Computed values

With r²SCAN, we obtain for a neutral B vacancy (next to 4 N) in B3N2P (space group P3m1) (24-atom cell, from the pure elements) a formation energy E_f of 3.11 eV.

Calculations on a neutral B vacancy in cristobalite-type BPO4 (space group I-4) (30-atom cell, from the pure elements) with PW91 (remark: doubtful: it includes the strain energy of another functional's geometry) yield a formation energy E_f of 11.21 eV.

Calculations on a Zn(Mg)[0] center in Zn3MgTe4 (space group P-43m, No. 215) (supercell size: 32 atoms, reference: pure elements) with GGA-PBE yield a formation energy E_f of 0.73 eV.

Calculations on a neutral Ti vacancy in cubic SrTiO3 (space group Pm-3m) (35-atom cell, from the pure elements) with GGA-PBEsol yield a formation energy E_f of 15.44 eV.

With GGA-PBE, we obtain for a Mo(Hf)[0] center (site 1 of 2) in MoHf3C4 (space group R-3m, No. 166) (supercell size: 32 atoms, reference: pure elements) (remark: doubtful: it includes the strain energy of another functional's geometry) a formation energy E_f of 1.98 eV.

With r²SCAN, we obtain for a V(Mo)[0] center in MoTaS3Se (space group P3m1, No. 156) (supercell size: 24 atoms, reference: pure elements) (remark: doubtful: it includes the strain energy of another functional's geometry) a formation energy E_f of 5.60 eV.

Calculations on a V(O)[0] center in ZrSiO (space group P4/nmm, No. 129) (supercell size: 24 atoms, reference: pure elements) with GGA-PBEsol yield a formation energy E_f of 5.18 eV.

Calculations on a neutral Se-on-S antisite in NbWSSe3 (space group P3m1) (24-atom cell, from the pure elements) with PBE+D3(BJ) yield a formation energy E_f of 0.52 eV.

With r²SCAN, we obtain for a V(Mo)[0] center in MoWN2 (space group P3m1, No. 156) (supercell size: 36 atoms, reference: pure elements) a formation energy E_f of 1.31 eV.

Calculations on an O(i)[0] center in trigonal Se (supercell size: 27 atoms, reference: pure elements) with GGA-PBE yield a formation energy E_f of -0.32 eV.

With GGA-PBE, we obtain for a V(Al)[0] center (site 1 of 3) in Al3Ga4As7 (space group Cm, No. 8) (supercell size: 42 atoms, reference: pure elements) (remark: doubtful: it includes the strain energy of another functional's geometry) a formation energy E_f of 3.54 eV.

Calculations on a V(N)[0] center in SrN2 (space group I4/mmm, No. 139) (24-atom simulation cell, N-rich chemical potentials) with r²SCAN yield a formation energy E_f of 0.86 eV.

Calculations on a V(Te)[0] center (site 6 of 7) in W4SeTe7 (space group Pm, No. 6) (supercell size: 24 atoms, reference: pure elements) with PET-MAD-S 1.6 (machine-learned potential) (remark: doubtful: it includes the strain energy of another functional's geometry) yield a formation energy E_f of 2.54 eV.

Calculations on a Mg(Pb)[0] center in PbAuYMg (space group I-4m2, No. 119) (referenced to the elemental phases, 32 atoms per supercell, biaxial ε_∥ = -1% in (001)) with GGA-PBE yield a formation energy E_f of -0.03 eV.

Calculations on an O(i)[0] center in Ga2InScO6 (space group R3, No. 146) (supercell size: 40 atoms, reference: pure elements) with GGA-PBEsol yield a formation energy E_f of 1.85 eV.

With SevenNet-0+D3(BJ) (machine-learned potential), we obtain for a V(O)[0] center in Bi2O2S (space group Fmmm, No. 69) (supercell size: 25 atoms, reference: pure elements) a formation energy E_f of 3.33 eV.

With GGA-PBE, we obtain for a neutral O vacancy in Si2N2O (space group Cmc21) (30-atom cell, from the pure elements) (remark: doubtful: it includes the strain energy of another functional's geometry) a formation energy E_f of 5.17 eV.

Calculations on a H(i)[0] center in NiPtCo2 (space group Pmmm, No. 47) (supercell size: 32 atoms, reference: pure elements) with GGA-PBEsol yield a formation energy E_f of 0.26 eV.

With GGA-PBEsol, we obtain for a V(Ga)[0] center (site 3 of 3) in Ga3InP3As (space group P1, No. 1) (supercell size: 32 atoms, reference: pure elements) a formation energy E_f of 4.04 eV.

Calculations on a Hf(Zr)[0] center (site 2 of 2) in Zr3HfO8 (space group I-42m, No. 121) (supercell size: 24 atoms, reference: pure elements) with GGA-PBEsol (remark: doubtful) yield a formation energy E_f of -0.29 eV.

With MACE-MPA-0 (machine-learned potential), we obtain for a Mo(W)[0] center in a sheet of MoWS4 (supercell size: 36 atoms, reference: pure elements) a formation energy E_f of -0.10 eV.

With PBE+D3(BJ), we obtain for a neutral Ge-on-Sn antisite (next to 2 Ge and 2 Sn) in GeSn3 (space group P2/m) (32-atom cell, Sn-rich) (remark: doubtful: it includes the strain energy of another functional's geometry) a formation energy E_f of -0.13 eV.

With PET-OMat-S (machine-learned potential), we obtain for a V(Ta)[0] center in TaZrC2 (space group P4/mmm, No. 123) (supercell size: 32 atoms, reference: pure elements) a formation energy E_f of 5.44 eV.

Calculations on a neutral In vacancy in CuPt-ordered InAlP2 (space group R3m) (28-atom cell, from the pure elements) with GGA-PBE yield a formation energy E_f of 3.90 eV.